Crystal, Space group, System, Functional, Work function φ [eV]
Hf2Nb2CN2(010) surface, Imm2, slab thickness = 4.5 Å, PBEsol, 3.10
NbGe(001) surface, P213, slab thickness = 7.6 Å, LDA, 4.35
HfWS4, P21, "(001) surface, 11.7 Å film", r²SCAN, 4.80
Zr2N(101) surface, I41/amd, slab thickness = 8.1 Å, WC, 3.03
Ti4MoIr3(100) surface, I4/mmm, slab thickness = 4.4 Å, HSE06, 4.32
VSe5, Cmcm, "two-dimensional crystal, number of layers: 2", r2SCAN+rVV10, 4.62
YIr2P2(100) surface, P4/nmm, slab thickness = 6.1 Å, PBEsol, 4.30
LaYAu4, P4/mmm, "(101) surface, 10.4 Å film", HSE06, 4.27
V5Mo(110) surface, C2/m, slab thickness = 11.0 Å, PBEsol, 3.96
ZrVSe4, P2/m, "two-dimensional crystal, 1 ML", HSE06+D3(BJ), 6.12
HfZr2MoC4(11-20) surface, R3m, slab thickness = 6.5 Å, r²SCAN, 3.23
Ba2SrGa, P4/mmm, "(110) surface, 8.7 Å film", PBEsol, 2.64
SrCa2MgAu4(10-10) surface, R-3m, slab thickness = 7.2 Å, r²SCAN, 2.66
B19 WIr(110) surface, Pmma, slab thickness = 10.5 Å, HSE06, 4.55
Sc3RhIn3Sn2(10-10) surface, P-62m, slab thickness = 6.3 Å, HISS, 4.18
Nb3Au2(110) surface, I4/mmm, slab thickness = 4.8 Å, vdW-DF2, 4.77
AuSn5P4(100) surface, I4/mmm, slab thickness = 7.8 Å, r²SCAN, 4.74
Y4AgIn(110) surface, P4/mmm, slab thickness = 10.0 Å, LDA, 2.77
Au3Sn2Sb(001) surface, C2/c, slab thickness = 9.5 Å, r²SCAN, 4.33
Sr6SiSn2, P-62m, "(10-10) surface, 14.9 Å film", PBEsol, 2.45
Sc4PdIn3(110) surface, P4/mmm, slab thickness = 7.0 Å, r²SCAN, 3.93
NbPtSi(001) surface, Pnma, slab thickness = 7.4 Å, HSE12, 4.53
MgYPdAu, -, "(110)-oriented film, around 12 angstroms thick, outermost gold swapped out for silver", HSE06, 3.34
TaW6, -, "(10-10)-oriented film, ~10 Å thick ({541} of the parent cubic lattice), outermost W replaced by Re", EV93, 4.08
TiMnRh2(110) surface, P4/mmm, slab thickness = 4.3 Å, r²SCAN, 4.45
NbMo2Al8(100) surface, C2/m, slab thickness = 13.6 Å, HSE06, 3.74
Zr2TiN(11-20) surface, P63/mmc, slab thickness = 6.3 Å, r²SCAN, 3.02
Pd6SnTe2(100) surface, I4mm, slab thickness = 8.0 Å, PBEsol, 4.67
SrCaPtAl(11-20) surface, R3m, slab thickness = 6.5 Å, HSE06, 2.97
Sc4RhNi2(0001) surface, R-3m, slab thickness = 14.4 Å, TASK, 2.14
Ag4Cu, R-3m, "(10-11) surface, 9.8 Å film", r²SCAN, 4.17
SiTe2, -, "Al substituting for Si in a sheet, 1 in 8", HSE06, 5.57